compound  symmetry  theory  remark  energy of mixing from ZrTiAs and ZrVAs in the I4/mmm structure [meV/atom]
orthorhombic Zr2TiVAs2  Immm  r2SCAN meta-GGA  doubtful  -17.95